{"compound": "NH₄Li₂Be₂F₇", "space_group": "Pnma, orthorhombic", "method": "r2SCAN+rVV10", "highest nuclear quadrupole resonance frequency of nitrogen-14 [MHz]": 0.166}